Simulation summary

compound; symmetry; functional; result
intermetallic Mg5ZnSn4; No. 123; r²SCAN; "real part of the dielectric function at 633 nm -20; ε2 at 633 nm 9.9"
intermetallic Mg4Ag3In2; No. 12; r²SCAN; "reflectance at 450 nm 77 %; reflectance at 550 nm 78 %; reflectance at 633 nm 80 %; reflectance at 650 nm 80 %"